With HSE06, we obtain for pyrochlore Lu2V2O7 (Fd-3m) a computed smallest valence-to-conduction band separation at the same k-point of 2.41 eV, a ρ_calc of 7.74 g cm⁻³ and a decomposition energy (negative if stable) of 41 meV atom⁻¹. Calculations on CsCuThSe2S (Cmcm) with HSE06 yield a computed smallest valence-to-conduction band separation at the same k-point of 2.71 eV and a computed fundamental gap including spin–orbit effects of 2.67 eV. With HSE06+D3, we obtain for Cd5(SH)2S3BrCl (Pmn2_1) a computed smallest valence-to-conduction band separation at the same k-point of 2.33 eV, a computed fundamental gap including spin–orbit effects of 2.33 eV, a ρ_calc of 4.26 g cm⁻³ and a decomposition energy (negative if stable) of 31 meV atom⁻¹. With HSE06, we obtain for MgNiF6 (R-3) a computed smallest valence-to-conduction band separation at the same k-point of 4.18 eV. Calculations on Hf2TaO2N3 (Cmcm) with HSE06 yield a computed smallest valence-to-conduction band separation at the same k-point of 3.02 eV. With HSE06, we obtain for MgHfTa2O8 (C2/c) a computed smallest valence-to-conduction band separation at the same k-point of 5.92 eV, a ρ_calc of 8.32 g cm⁻³ and a decomposition energy (negative if stable) of -5 meV atom⁻¹. With HSE06, we obtain for Sr2Ca2GeTe2 (Fdd2) a computed smallest valence-to-conduction band separation at the same k-point of 1.74 eV and a computed fundamental gap including spin–orbit effects of 1.46 eV. Calculations on PbCr2Sn3O8(PO4)4 (P1) with HSE06 yield a computed smallest valence-to-conduction band separation at the same k-point of 3.62 eV and a computed fundamental gap including spin–orbit effects of 3.58 eV. With HSE06, we obtain for ordered HfTe0.5S1.5 (P-3m1) a computed smallest valence-to-conduction band separation at the same k-point of 0.81 eV and a computed fundamental gap including spin–orbit effects of 0.49 eV. With HSE06, we obtain for HfZrGeO6 (P321) a computed smallest valence-to-conduction band separation at the same k-point of 5.25 eV. Calculations on CsBaBi2Nb3O12 (Cm) with r²SCAN yield a computed smallest valence-to-conduction band separation at the same k-point of 1.39 eV. Calculations on RuTeS (P2_13) with HSE06 yield a computed smallest valence-to-conduction band separation at the same k-point of 1.68 eV and a computed fundamental gap including spin–orbit effects of 1.27 eV. With HSE06, we obtain for Bi2PdO4 (P4/ncc) a computed smallest valence-to-conduction band separation at the same k-point of 2.11 eV. Calculations on GaC2H6TeBr (P1) with HSE06 yield a computed smallest valence-to-conduction band separation at the same k-point of 2.89 eV. With HSE06, we obtain for Be4ON2 (R3m) a computed smallest valence-to-conduction band separation at the same k-point of 7.11 eV. With HSE06, we obtain for PbIr2S4 (Fd-3m) a computed smallest valence-to-conduction band separation at the same k-point of 1.04 eV and a computed fundamental gap including spin–orbit effects of 0.74 eV.